Computed values

PbS, sheet, on the lattice of PbSe by LAK -> CBM depth below vacuum 2.75 eV
InSbSeTe2, sheet, -1% biaxial strain in its plane by HSEsol (remark: doubtful) -> CBM depth below vacuum 4.81 eV
GaS, ultrathin sheet, uniaxial Δa/a0 = +0.8%, with a the shortest lattice vector by DFT-PBEsol -> CBM depth below vacuum 3.75 eV
PtSe2, ultrathin sheet, +2% in-plane biaxial strain by DFT-r2SCAN -> CBM depth below vacuum 4.57 eV
Mg2SnBr6, ultrathin sheet by HSE06@PBE -> CBM depth below vacuum 3.00 eV
AlN, ultrathin sheet by DFT-PBE -> CBM depth below vacuum 2.42 eV
Pt2SSe3, ultrathin sheet, +4.8% in-plane biaxial strain by DFT-r2SCAN (remark: doubtful) -> CBM depth below vacuum 4.99 eV
Bi2Te2Se, ultrathin sheet by DFT-PBE (remark: doubtful) -> CBM depth below vacuum 4.39 eV